Within r2SCAN+rVV10, a rearranged, otherwise clean β-Ga2O3(010) slab with HF adsorbed at an areal density of 10.2 nm⁻² (1.37 nm² slab cell) (remark: a rebuilt layer, which a real surface needn't reach; from a provisional projection) is found to have a mean ICOHP in the starting surface of the oxygen–gallium back bonds that remain intact, surface O subsequently bonded to 1 added H of -5.68 eV and an avg. ICOHP (O–Ga back bonds, intact), after modification, surface O bound to 1 added H of -5.28 eV.